First-principles data

Task: estimate the HSE06 result for Aurivillius-phase SrBi2Ta2O9 (Cmc21).
Answer: formation energy from the elements -2.42 eV per atom